Simulation summary

1. SrPb$_{15}$Zr$_{16}$O$_{48}$ (Imm2, orthorhombic): DFT-HSE06 calculated E$_{g}$^SOC 3.72 eV, theoretical density 7.77 g/cm^3, ΔE vs. competing phases 45 meV/atom
2. tetragonal SrSnO$_{3}$ (I4/mcm, tetragonal): r²SCAN+rVV10 theoretical density 6.42 g/cm^3, ΔE vs. competing phases 7 meV/atom, atomisation energy per atom 5.32 eV per atom [experiment: SrSnO3 (orthorhombic, Pnma): density 6.56 g/cm³ (powder, X-ray density)]
3. Lu16Bi15AuO48 (R3): DFT-r2SCAN (remark: the magnetic order is undecided) max. atomic moment 0.74 μB, magnetic polarization J 0.02 T, energetic preference for ferromagnetism over the lowest-lying alternative ordering 0.0 meV per magnetic atom
4. Cu$_{2}$CdSnTeSe$_{3}$ (Cm, monoclinic): HSE06+D3 average volume per atom 25 A^3/atom
5. Tl$_{2}$SnSe$_{4}$ (P2$_{1}$/c, monoclinic): DFT-HSE06 calculated band-gap energy 2.0 eV
6. Ruddlesden–Popper Sr3Ti2O7 (I4/mmm), V on Ti's site: r²SCAN, against HSE06's band edges donor level below the CBM 1.15 eV, E$_{A}$ − E$_{V}$ 2.93 eV, ionisation energy of the defect's deepest level with respect to the closer band edge 1.15 eV
7. In$_{4}$SbTe$_{3}$ (I4/mmm, tetragonal): r²SCAN+rVV10 net magnetization 0.0 μ_B/atom
8. Er$_{4}$OsBr$_{4}$ (C2/c, monoclinic): DFT-r2SCAN theoretical density 7.79 g/cm^3, ΔE vs. competing phases -68 meV/atom
9. MgCd$_{2}$Te$_{3}$ (Cc, monoclinic), H$_{\mathrm{i}}$ defect: the study of a defect (r²SCAN+rVV10, against HSE06's band edges) formation energy of the defect with the Fermi level at mid-gap, under growth conditions that favour it 1.96 eV
10. NaBa$_{3}$Mg$_{8}$(PO$_{4}$)$_{8}$ (P-1, triclinic): r²SCAN0 average volume per atom 15 A^3/atom
11. (130)-oriented post-perovskite CaIrO$_{3}$ surface: DFT-r2SCAN H adsorption energy (r2SCAN) -0.87 eV, CH$_{3}$ adsorption energy (r2SCAN) -0.08 eV, r2SCAN adsorption energy of H relative to that of CH$_{3}$ -0.79 eV
12. Ga4Sb3N (P-43m): DFT-r2SCAN B$_{0}$ 66 GPa
13. (01-12)-oriented Ba$_{4}$Ir$_{2}$O$_{9}$ surface (P-3m1, trigonal): DFT-r2SCAN electron work function 3.4 eV
14. Na$_{2}$Te$_{2}$O$_{5}$ (C2/c, monoclinic), start: r²SCAN: G0W0 from r²SCAN minimum direct G0W0 band gap (r2SCAN starting point) 5.00 eV, direct QP gap minus fundamental QP gap (G_0W_0 from r2SCAN) 0.02 eV
15. rock-salt MgO: DFT-r2SCAN E$_{f}$ -3.0 eV per atom [experiment: formation enthalpy -601.7 kJ/mol (periclase, 298 K, coarse crystals)]
16. Ta4NbC4 (I4/m): DFT-r2SCAN E$_{f}$ -0.7 eV per atom
17. Ti3Co2 (P4/mmm), no spin: DFT-r2SCAN theoretical density 6.36 g/cm^3, atomisation energy per atom 4.90 eV per atom, DOS at E$_{F}$ 1.06 per eV per atom
18. tetragonal SrMoO$_{4}$: the study of doping limits (r²SCAN+rVV10, against HSE06's band edges) n-type dopability limit below the conduction-band minimum (CBM) -0.29 eV, E$_{pin}$(p-type) − E$_{VBM}$ 0.93 eV
19. Ba$_{2}$TeF$_{2}$ (I4/mmm, tetragonal): r²SCAN+rVV10 E$_{f}$ -3.4 eV per atom
20. Bi2TeS5 (Pmmn): r²SCAN+rVV10 E$_{f}$ -0.2 eV per atom
21. (20-21)-oriented Ag$_{2}$P$_{3}$O$_{9}$ surface (P6$_{3}$/mcm, hexagonal): DFT-r2SCAN electron work function 7.4 eV
22. (10-17)-oriented Ge$_{3}$Te$_{4}$ surface (R-3m, rhombohedral): DFT-r2SCAN electron work function 5.0 eV
23. Y$_{2}$ZnS$_{4}$ thiospinel: r²SCANh calculated direct band gap 1.69 eV, theoretical density 3.74 g/cm^3, ΔE vs. competing phases 58 meV/atom
24. Bi$_{2}$MgTe$_{4}$ (R-3m, rhombohedral): rev-vdW-DF2 theoretical density 6.94 g/cm^3, ΔE vs. competing phases 4 meV/atom